Crystal	Space group	Method	Remark	Result
Sc4Ni2AlGe4 (scandium nickel aluminum germanide)	#12	r2SCAN meta-GGA	-	abs(CQ) for Al 2.42 MHz; highest nuclear quadrupole resonance frequency of aluminum 0.672 MHz
C12H11NO3	P-1	r2SCAN+rVV10 shifted to the HSE06 gap	-	threshold energy for direct absorption of 1 per micrometer 3.66 eV; calculated optical absorption onset relative to Eg 0.00 eV; threshold energy for direct absorption of 10 per micrometer 3.68 eV; 589 nm absorption coefficient due to k-conserving transitions 0.00 per μm; η_max of an ideal 0.5 μm thick solar cell (direct transitions only) 0.7 %
Hf-Ti-Mn-Fe compound HfTiMnFe	#216	r2SCAN meta-GGA	-	magnetisation μ0M 0.53 T; spin polarisation P(EF) -38 %
YRhGe3	P2/m	r2SCAN meta-GGA	-	per-atom electron population of the occupied Ge(4p) states 2.7; centre of gravity of the occupied Ge 4p states with respect to the Fermi energy -3.45 eV
CaNiZnGe2 (calcium nickel zinc germanide)	#119	r2SCAN meta-GGA	-	mean Bader effective charge QB of Ca 1.39 e; mean Bader effective charge QB of Ni -0.27 e; mean Bader effective charge QB of Zn 0.16 e; mean Bader effective charge QB of Ge -0.64 e
SiAs4Te7	#164	r2SCAN+rVV10	-	electron effective mass mn* (density of states) 0.87 m_0; conduction band effective density of states Nc at 300 K 2e+19 cm⁻³; splitting between the lowest and second-lowest conduction bands 0.00 eV; hole effective mass 0.23 m_0; valence band DOS mass 1.5 m_0; valence-band effective DOS at 300 K 4.4e+19 cm⁻³
NdMgSi2 (neodymium magnesium silicide)	#141	r2SCAN meta-GGA	4f levels left out	calculated band-gap energy 0.00 eV
CuScSnS3 (copper scandium tin sulfide)	#11	r2SCAN meta-GGA	-	abs(CQ) for Sc 8.94 MHz; highest nuclear quadrupole resonance frequency of scandium 1.87 MHz; electric field gradient Vzz at Sn 3.18 ×10²¹ V/m²; asymmetry parameter η of the Sn EFG tensor 0.08
Mg-Hf-Pt compound Mg2HfPt3	#164	r2SCAN meta-GGA	-	unscreened Drude ħω_p 5.84 eV; unscreened plasma energy (minimum over polarisation directions) 5.73 eV; lowest plasmon energy 13.45 eV; plasmonic quality factor −ε1/ε2 at 633 nm 1.4; opaque-surface solar absorptance α_sol 27 %; visible light transmittance of a 10 nm film 48 %
β-selenium dioxide	#26	GW (G0W0 from r2SCAN)	-	calculated band-gap energy 5.92 eV
Mg2ZrRh3	P-3m1	r2SCAN meta-GGA	-	CIELAB lightness L* 77; a* -1; CIELAB b* 5; CIE 1976 a,b chroma 6
RaCuOsO5	C2/c	r2SCAN+U	-	electric field gradient Vzz at Ra 26.6 ×10²¹ V/m²; asymmetry parameter η of the Ra EFG tensor 0.61; electric field gradient Vzz at Cu -1.99 ×10²¹ V/m²; asymmetry parameter η of the Cu EFG tensor 0.06; abs(CQ) for Cu 10.6 MHz; highest nuclear quadrupole resonance frequency of copper 5.30 MHz
Tl2BaCaCl6 (thallium barium calcium chloride)	#14	r2SCAN+rVV10	-	per-atom electron population of the occupied Tl(6s) states 2.0; occupied Tl 6s band center relative to the valence band maximum -2.85 eV; per-atom electron population of the occupied Tl(6p) states 0.8; per-atom electron population of the occupied Ba(5p) states 6.0; occupied Ba 5p band center relative to the valence band maximum -10.99 eV; per-atom electron population of the occupied Cl(3p) states 5.7
Mg-Nb-Mn compound MgNbMn4	#216	r2SCAN meta-GGA	-	unscreened Drude ħω_p 2.34 eV; lowest plasmon energy 16.31 eV; plasmonic quality factor −ε1/ε2 at 633 nm 0.21; opaque-surface solar absorptance α_sol 37 %; visible light transmittance of a 10 nm film 18 %; mean interband ε″ (800–2500 nm) 53
Li-Sr-Pb-Sn compound Li4Sr2PbSn	#25	r2SCAN meta-GGA	-	mean Bader effective charge QB of Li 0.84 e; mean Bader effective charge QB of Sr 1.31 e; mean Bader effective charge QB of Pb -2.97 e; mean Bader effective charge QB of Sn -3.03 e
La-Sc-Zn compound LaScZn2	#225	r2SCAN meta-GGA	-	μ_La 0.06 μB; μ_Sc 0.16 μB